| Compound | Case | Theory | Remark | Result |
|---|---|---|---|---|
| pair of neutral Ca and Zn atoms in vacuum | lowest-energy state found, zero impact parameter, as a function of c.m. collision energy | scalar-relativistic CCSD(T) | not checked against measurements; less sure, as one determinant describes the pair poorly | r_min(E = 10 eV) 1.643 angstrom; r_min(E = 30 eV) 1.280 angstrom; r_min(E = 3000 eV) 0.3483 angstrom |
| pair of neutral Tc and Ba atoms in vacuum | lowest-energy state found, zero impact parameter, as a function of c.m. collision energy | scalar-relativistic r2SCAN | not checked against measurements | r_min(E = 300 eV) 0.973 angstrom; r_min(E = 1000 eV) 0.715 angstrom; r_min(E = 3000 eV) 0.516 angstrom |
| pair of neutral Be and Si atoms in vacuum | lowest-energy state found, zero impact parameter, as a function of c.m. collision energy | scalar-relativistic PBE0 | not checked against measurements | r_min(E = 1 eV) 1.580 angstrom; r_min(E = 3 eV) 1.467 angstrom; r_min(E = 10 eV) 1.226 angstrom; r_min(E = 30 eV) 0.910 angstrom; r_min(E = 100 eV) 0.621 angstrom; r_min(E = 300 eV) 0.4233 angstrom |
| pair of neutral N and Sb atoms in vacuum | lowest-energy state found, zero impact parameter, as a function of c.m. collision energy | scalar-relativistic r2SCAN | not checked against measurements | r_min(E = 1 eV) 1.478 angstrom; r_min(E = 3 eV) 1.427 angstrom; r_min(E = 10 eV) 1.313 angstrom; r_min(E = 30 eV) 1.146 angstrom; r_min(E = 100 eV) 0.897 angstrom; r_min(E = 300 eV) 0.665 angstrom |
| pair of neutral Na and Rb atoms in vacuum | lowest-energy state found, zero impact parameter, as a function of c.m. collision energy | scalar-relativistic LDA | not checked against measurements | r_min(E = 1000 eV) 0.4714 angstrom; r_min(E = 3000 eV) 0.3083 angstrom |
| pair of neutral Ca and V atoms in vacuum | lowest-energy state found, zero impact parameter, as a function of c.m. collision energy | scalar-relativistic PBE0 | not checked against measurements | r_min(E = 1000 eV) 0.4851 angstrom; r_min(E = 3000 eV) 0.3241 angstrom |
| pair of neutral Mn and Ni atoms in vacuum | lowest-energy state found, zero impact parameter, as a function of c.m. collision energy | scalar-relativistic r2SCAN | not checked against measurements | r_min(E = 1000 eV) 0.518 angstrom; r_min(E = 3000 eV) 0.3647 angstrom |
| pair of neutral Si and Sc atoms in vacuum | lowest-energy state found, zero impact parameter, as a function of c.m. collision energy | scalar-relativistic ωB97M-V | not checked against measurements | r_min(E = 1000 eV) 0.4351 angstrom; r_min(E = 3000 eV) 0.2786 angstrom |
| pair of neutral P and Os atoms in vacuum | lowest-energy state found, zero impact parameter, as a function of c.m. collision energy | scalar-relativistic PBE0 | not checked against measurements; lacks spin-orbit coupling, which matters here | r_min(E = 1 eV) 1.622 angstrom; r_min(E = 3 eV) 1.571 angstrom; r_min(E = 10 eV) 1.455 angstrom; r_min(E = 30 eV) 1.280 angstrom; r_min(E = 100 eV) 1.038 angstrom; r_min(E = 300 eV) 0.811 angstrom |
| pair of neutral Sc and Ni atoms in vacuum | lowest-energy state found, zero impact parameter, as a function of c.m. collision energy | scalar-relativistic LDA | not checked against measurements | r_min(E = 1000 eV) 0.509 angstrom; r_min(E = 3000 eV) 0.3437 angstrom |
| pair of neutral Co and Te atoms in vacuum | lowest-energy state found, zero impact parameter, as a function of c.m. collision energy | scalar-relativistic PBE0 | not checked against measurements | r_min(E = 1 eV) 1.812 angstrom; r_min(E = 3 eV) 1.731 angstrom; r_min(E = 10 eV) 1.571 angstrom; r_min(E = 30 eV) 1.363 angstrom; r_min(E = 100 eV) 1.098 angstrom; r_min(E = 300 eV) 0.863 angstrom |
| an isolated pair of neutral B and Cs atoms | lowest electronic state found, head-on collision, by centre-of-mass energy | scalar-relativistic LDA | not checked against measurements | r_min(E = 3000 eV) 0.2597 angstrom |